We ran r2SCAN+rVV10 on a surface Si atom (bonded to 3 Si, and to Zr of the adsorbate; 0.2 Å below the adsorbate-free surface's top heavy atom; one of 2 alike) beside intact adsorbed ZrCl4 on bare Si(100), with buckled dimers (p(2×2)) (coverage 0.85 per nm²) (remark: partly dissociated, with a bond stretched by over 18%; at best metastable, as a reacted form is lower) and found that its minimum Si–Si bond length is 2.35 Å, its longest Si–Si bond length is 2.43 Å and its Si–Zr(ads) bond length is 2.74 Å.